## HgRb₂Ge (space group Cmcm, No. 63), temperature: 300
Boltzmann equation in r²SCAN results
average lattice thermal conductivity at 300 K (r2SCAN): 0.59 W m-1 K-1
300 K lattice thermal conductivity (LTC) in the lowest-κ direction from r2SCAN Boltzmann transport calculations: 0.48 W m-1 K-1
lattice thermal conductivity anisotropy ratio κ_max/κ_min at 300 K (BTE, r2SCAN): 1.41
average phonon linewidth-to-frequency ratio at 300 K from the Boltzmann transport equation with r2SCAN: 4.50 %
fraction of the phonon thermal conductivity carried by interband tunneling at 300 K (r2SCAN BTE): 16.00 %

## Be₂GeO₄ (space group Pnma, No. 62), temperature: 300
Boltzmann equation in r²SCAN results
average lattice thermal conductivity at 300 K (r2SCAN): 43.6 W m-1 K-1
300 K lattice thermal conductivity (LTC) in the lowest-κ direction from r2SCAN Boltzmann transport calculations: 35.04 W m-1 K-1
lattice thermal conductivity anisotropy ratio κ_max/κ_min at 300 K (BTE, r2SCAN): 1.59
average phonon linewidth-to-frequency ratio at 300 K from the Boltzmann transport equation with r2SCAN: 0.44 %
fraction of the phonon thermal conductivity carried by interband tunneling at 300 K (r2SCAN BTE): 0.74 %